Computed values

## amorphous multicomponent oxide with In, Ga and Zn cations in a mole ratio of 5:1:3, O atom (of those within 4 Å) whose 1s level changes most at an O vacancy (charge 0)
LAK with a full core hole on r²SCAN geometries results
remark: such values missed their lab check; a learned potential made the glass; some sites may ionize in a larger cell; some sites aren't minima in HSE06
shift of the centroid of the O K-edge absorption (relative to the same atom without the defect, mean over 15 sites): -0.07 eV
shift of the centroid of the O K-edge absorption (relative to the same atom without the defect, lowest of 15 sites): -0.39 eV
shift of the centroid of the O K-edge absorption (relative to the same atom without the defect, highest of 15 sites): 0.21 eV
scatter (1σ) of the shift of the centroid of the O K-edge absorption (over 15 sites): 0.19 eV

## a-InGaZnO₄ model prepared by cooling at 3 K/ps, O atom (of those within 4 Å) whose 1s level changes most at an O vacancy (charge 0)
LAK with a full core hole on r²SCAN geometries results
remark: such values missed their lab check; a learned potential made the glass; some sites include a lasting rearrangement of the glass
shift of the centroid of the O K-edge absorption (relative to the same atom without the defect, mean over 16 sites): -0.07 eV
shift of the centroid of the O K-edge absorption (relative to the same atom without the defect, lowest of 16 sites): -0.41 eV
shift of the centroid of the O K-edge absorption (relative to the same atom without the defect, highest of 16 sites): 0.37 eV
scatter (1σ) of the shift of the centroid of the O K-edge absorption (over 16 sites): 0.25 eV
shift of the centroid of the O K-edge absorption (relative to the same atom without the defect, mean over the 3 sites where it's bonded to 2 Ga and 2 Zn): -0.27 eV
shift of the centroid of the O K-edge absorption (relative to the same atom without the defect, mean over the 5 sites where it's bonded to 1 In, 1 Ga and 1 Zn): -0.07 eV